In2Al3GaSe6 (No. 8) by PET-OMAD-S+D3(BJ) (machine-learned potential) -> volume 24.4 Å^3/atom
Sr4Cu4Sc3AlN4 (No. 107) by r2SCAN -> volume 19.2 Å^3/atom
Hg2Zn3S5 (No. 44) by PET-OMat-S (machine-learned potential) -> volume 22.6 Å^3/atom
Pd2P (No. 36) by PBEsol -> volume 14.2 Å^3/atom
Nb2Ni (P4/nmm) by PBEsol -> volume 15.2 Å^3/atom
Ti2PdZn (I4/mmm) by PBEsol -> volume 14.8 Å^3/atom
YZnRhGe2 (No. 119) by r²SCAN+rVV10 -> volume 17.3 Å^3/atom
NiCu2Sn4 (No. 12) by PBEsol -> volume 18.6 Å^3/atom
Ba2Sr2S3O (No. 139) by MACE-MPA-0+D3(BJ) (machine-learned potential) -> volume 27.7 Å^3/atom
Be4ZnCd3S2Te6 (No. 42) by MACE-MPA-0 (machine-learned potential) -> volume 26.0 Å^3/atom
Ag2CdSiS3Te (No. 8) by PBEsol -> volume 23.4 Å^3/atom
La2Cr2CSi2 (No. 139) by PBEsol -> volume 17.8 Å^3/atom
ZnHg5Te6 (No. 157) by MACE-MPA-0+D3(BJ) (machine-learned potential) -> volume 34.0 Å^3/atom
In3GaAsPSb2 (No. 38) by r2SCAN -> volume 29.5 Å^3/atom
GaAlSe3 (No. 12) by MACE-MPA-0+D3(BJ) (machine-learned potential) -> volume 24.2 Å^3/atom
alpha-cesium perrhenate by LDA -> volume 19.3 Å^3/atom